Calculated properties

Within HSE06 ΔSCF on r2SCAN+rVV10 geometries, a surface Hf atom (bonded to 5 O and F, and to N of the adsorbate; 3.3 Å below the adsorbate-free surface's top heavy atom) beside intact adsorbed Hf(NMe2)4 on amorphous HfO<sub>2</sub> with 6.7 F atoms/nm² (adsorbed at an areal density of 0.84/nm²) (remark: its lab check passed, but had no case like this; one small patch, and a learned potential made the glass; the surface is metastable, as it has a lower form; its calibration, in a metal, may not carry over; less sure for a transition metal in a compound) is found to have a Hf 4f7/2 binding energy (referenced to the vacuum level of the adsorbate-free surface, calibrated to one measured line) of 22.32 eV.